Simulation summary

α-cristobalite SiO2(101) with 4.9 single silanols per nm², reaction O-GaMe2* + tBuOH → O-GaMe(OtBu)* + CH4 (co-reactant's ligand exchange; following O-H* + GaMe3 → O-GaMe2* + CH4; the grafted Ga is bonded to one O and one OH of the surface), 1.63 nm² cell | transition-state theory on HSE06-D3(BJ)//r2SCAN+rVV10 (remark: r2SCAN+rVV10 missed its lab check on barriers) | log_10 k(100 °C) for barrier crossing by the adsorbed reactant (k in s⁻¹): -2.3 | log_10 k(200 °C) for barrier crossing by the adsorbed reactant (k in s⁻¹): 0.9 | log_10 k(300 °C) for barrier crossing by the adsorbed reactant (k in s⁻¹): 2.9 | log_10 k(400 °C) for barrier crossing by the adsorbed reactant (k in s⁻¹): 4.4